{"compound": "CdSnO2", "space_group": "P4mm", "method": "vdW-DF", "energy of formation [eV per atom]": -1.13}
{"compound": "Ba2PbHf3O9", "space_group": "P4/mmm", "method": "PBEsol", "remark": "doubtful", "energy of formation [eV per atom]": -3.13}